Computed values

compound & space group & functional & remark & result \\
\hline
MgZnSe2 & #122 & PET-OMAD-S (machine-learned potential) & - & K0 53 GPa \\
ScTa2Zn6 & #191 & GGA-PBEsol & - & elastic constant C33 230.6 GPa; elastic constant C44 87.90 GPa; polycrystalline Poisson's ratio ν (Hill average) 0.236; longitudinal wave velocity of the polycrystalline aggregate 5.089 km s⁻¹; transverse acoustic velocity vT in polycrystalline form 2.991 km s⁻¹; θD from elastic constants 398.0 K \\
Mg2NiAg & #123 & GGA-PBEsol & - & elastic constant C13 76.83 GPa; elastic constant C33 88.27 GPa; elastic constant C44 64.16 GPa; polycrystalline Poisson's ratio ν (Hill average) 0.328; longitudinal wave velocity of the polycrystalline aggregate 4.698 km s⁻¹; transverse acoustic velocity vT in polycrystalline form 2.377 km s⁻¹ \\
InGaAl2N4 & #38 & PET-MAD-S 1.6 (machine-learned potential) & - & volume 11.9 Å^3/atom \\
MgZn4Se5 & R3m & r²SCAN & without LO-TO splitting & top zone-centre optical mode 326 cm⁻¹ \\
TlCoCl3 (thallium cobalt trichloride) & #194 & PET-OMat-S (machine-learned potential) & - & lowest optical-branch frequency at the BZ center (negative for an imaginary mode) -27.38 cm⁻¹ \\
Ta5Mo & #65 & HSE & - & volume 17.6 Å^3/atom \\
AgSeO3 & #11 & r²SCAN & - & lowest optical-branch frequency at the BZ center (negative for an imaginary mode) -72.31 cm⁻¹ \\
Hf2TiN & #71 & GGA-PBEsol & - & polycrystalline Poisson's ratio ν (Hill average) 0.280; longitudinal wave velocity of the polycrystalline aggregate 5.046 km s⁻¹; transverse acoustic velocity vT in polycrystalline form 2.788 km s⁻¹; θD from elastic constants 367.9 K \\
In7N2P4As & #160 & r²SCAN & - & volume 23.0 Å^3/atom \\
BaPtGa & #194 & vdW-DF2 & doubtful & density of electronic states g(E) within roughly 0.2 eV on either side of the Fermi level 0.724 states/eV per atom \\
KLiZnTe2 & #119 & PET-OMat-S (machine-learned potential) & - & formation enthalpy -0.87 eV/atom \\
Cd2Sb2O7 & C2/m & HSE & - & theoretical direct band gap 3.345 eV; harmonic mean of the directional hole effective masses 2.074 mₑ; Voigt–Reuss–Hill shear modulus 26.20 GPa; VRH-averaged elastic modulus E 71.52 GPa; polycrystalline Poisson's ratio ν (Hill average) 0.365; longitudinal wave velocity of the polycrystalline aggregate 4.707 km s⁻¹ \\
PbZn3TeSe3 & #6 & HSE & - & ρ_calc 5.811 g/cm3; mean NN distance 2.544 Å; cell length a 6.200 Å; length of lattice vector b 4.224 Å; lattice parameter c 8.443 Å; conventional-cell β 97.02 degrees \\
Sr2LaNi & #99 & PET-OMat-S (machine-learned potential) & - & formation enthalpy -0.02 eV/atom \\
Zn6S3SeTe2 & #156 & GW (G0W0@r2SCAN) & - & theoretical direct band gap 1.432 eV \\